Computed values

| crystal | symmetry | system | method | remark | 300 K Seebeck coefficient when doped to 1e+18 carriers per cubic centimeter [μV K⁻¹] | 300 K Seebeck coefficient when doped to 1e+19 carriers per cubic centimeter [μV K⁻¹] | 300 K Seebeck coefficient when doped to 1e+20 carriers per cubic centimeter [μV K⁻¹] | 300 K Seebeck coefficient when doped to 1e+21 carriers per cubic centimeter [μV K⁻¹] |
|---|---|---|---|---|---|---|---|---|
| orthorhombic cobalt sulfarsenide (CoAsS) | Pmn21 | valence-band holes | r2SCAN + SOC | The undoped crystal's own electrons and holes change the coefficient by 10 μV/K or more up to 10¹⁹ per cm³ at 300 K, up to 10²⁰ at 600 K and up to 10²⁰ at 900 K, and the second set's often at heavier doping and lower temperature too. Those values hang on the gap, and on giving electrons and holes the same relaxation time. r2SCAN usually makes a gap too narrow. HSE06 gives these bands a gap of 0.78 eV | 94 | 187 | 94 | 21 |